| Formula | Case | Method | Remark | Result |
|---|---|---|---|---|
| H_i in a-In2O3 | 180-atom sample no. 1, Fermi level at the conduction band minimum, against ½H2 | DD-PBE0 | a learned potential made the glass; not checked against measurements; includes a lasting rearrangement of the glass | formation energy at the energetically preferred site for a hydroxyl beside a pair of trapped electrons, net charge -1 0.22 eV |
| interstitial H in amorphous InGaZnO4 (cooled at 270 K/ps) | 168-atom sample no. 4, Fermi level at the conduction band minimum, against ½H2 | DFT-r2SCAN | a learned potential made the glass; not checked against measurements | site-minimum formation energy, charge +1 -1.32 eV; formation energy at the energetically preferred site for net charge -1, taking only the hydride form for the -1 state 0.50 eV |
| oxygen vacancy in amorphous In–Zn–O (In:Zn = 5:1) | 174-atom sample no. 6, Fermi level at the conduction band minimum, against ½O2 | HSE06 (relaxed in HSE06) | a learned potential made the glass; not checked against measurements | site-minimum formation energy, charge +2 1.33 eV; site-minimum formation energy, charge 0 2.80 eV |
| interstitial H in amorphous In-Zn oxide (In:Zn = 2:1) | 168-atom sample no. 5, Fermi level at the conduction band minimum, against ½H2 | HISS | a learned potential made the glass; not checked against measurements | site-minimum formation energy, charge +1 -1.27 eV; formation energy at the energetically preferred site for net charge -1, taking only the hydride form for the -1 state 0.28 eV |
| H interstitial in amorphous In-Ga-Zn-O (In:Ga:Zn = 10:1:1) | 177-atom sample no. 6, Fermi level at the conduction band minimum, against ½H2 | HISS | a learned potential made the glass; not checked against measurements | site-minimum formation energy, charge +1 -1.24 eV; formation energy at the energetically preferred site for net charge -1, taking only the hydride form for the -1 state 0.25 eV |
| oxygen vacancy in amorphous Ga–Zn–O (Ga:Zn = 1:5) | 150-atom sample no. 5, Fermi level at the conduction band minimum, against ½O2 | DFT-HSE06 | a learned potential made the glass; not checked against measurements | site-minimum formation energy, charge +2 3.09 eV; site-minimum formation energy, charge 0 2.85 eV |
| H interstitial in amorphous In-Ga-Zn-O (In:Ga:Zn = 2:1:1) | 171-atom sample no. 1, Fermi level at the conduction band minimum, against ½H2 | DD-PBE0 | a learned potential made the glass; not checked against measurements | site-minimum formation energy, charge +1 -0.74 eV; formation energy at the energetically preferred site for net charge -1, taking only the hydride form for the -1 state 0.35 eV |
| oxygen vacancy in amorphous In–Ga–O (In:Ga = 1:1) | 180-atom sample no. 1, Fermi level at the conduction band minimum, against ½O2 | HSE06 (relaxed in HSE06) | a learned potential made the glass; not checked against measurements | site-minimum formation energy, charge 0 2.23 eV |
| H_i in a-Ga2O3 | 180-atom sample no. 3, Fermi level at the conduction band minimum, against ½H2 | DFT-r2SCAN | a learned potential made the glass; not checked against measurements; includes a lasting rearrangement of the glass | formation energy at the energetically preferred site for a hydroxyl beside a pair of trapped electrons, net charge -1 0.33 eV |
| H interstitial in amorphous In-Ga-Zn-O (In:Ga:Zn = 1:3:2) | 168-atom sample no. 2, Fermi level at the conduction band minimum, against ½H2 | HSE06 (relaxed in HSE06) | a learned potential made the glass; not checked against measurements; includes a lasting rearrangement of the glass | formation energy at the energetically preferred site for a hydroxyl beside a pair of trapped electrons, net charge -1 0.20 eV |
| interstitial H in amorphous In-Ga-Zn oxide (In:Ga:Zn = 3:2:1) | 174-atom sample no. 6, Fermi level at the conduction band minimum, against ½H2 | DD-PBE0 | a learned potential made the glass; not checked against measurements | site-minimum formation energy, charge +1 -0.88 eV; formation energy at the energetically preferred site for net charge -1, taking only the hydride form for the -1 state 0.46 eV; formation energy at the energetically preferred site for a hydroxyl beside a pair of trapped electrons, net charge -1 -0.22 eV |
| H interstitial in amorphous In-Ga-Zn-O (In:Ga:Zn = 2:2:1) | 168-atom sample no. 3, Fermi level at the conduction band minimum, against ½H2 | DFT-HSE06 | a learned potential made the glass; not checked against measurements | site-minimum formation energy, charge +1 -1.00 eV; formation energy at the energetically preferred site for net charge -1, taking only the hydride form for the -1 state 0.86 eV |